Ca1 Mg2 Zn1 (Cmcm) / r2SCAN / interband imaginary permittivity ε″ at 0.5 eV: 76 / interband imaginary permittivity ε″ at 0.75 eV: 66 / interband imaginary permittivity ε″ at 1 eV: 43 / interband imaginary permittivity ε″ at 1.25 eV: 26 / interband imaginary permittivity ε″ at 1.5 eV: 14 / interband imaginary permittivity ε″ at 2 eV: 9.0
In2 Pd2 Sr1 (I4/mmm) / r2SCAN / interband imaginary permittivity ε″ at 0.5 eV: 65 / interband imaginary permittivity ε″ at 0.75 eV: 65 / interband imaginary permittivity ε″ at 1 eV: 35 / interband imaginary permittivity ε″ at 1.25 eV: 22 / interband imaginary permittivity ε″ at 1.5 eV: 17 / interband imaginary permittivity ε″ at 2 eV: 6.7
Cu6ZnAl5 (Immm) / r2SCAN / interband imaginary permittivity ε″ at 0.5 eV: 18 / interband imaginary permittivity ε″ at 0.75 eV: 31 / interband imaginary permittivity ε″ at 1 eV: 30 / interband imaginary permittivity ε″ at 1.25 eV: 38 / interband imaginary permittivity ε″ at 1.5 eV: 45 / interband imaginary permittivity ε″ at 2 eV: 38
Au1 Cu1 Mg1 Rh1 (F-43m) / r2SCAN / interband imaginary permittivity ε″ at 3 eV: 11 / interband imaginary permittivity ε″ at 5 eV: 5.2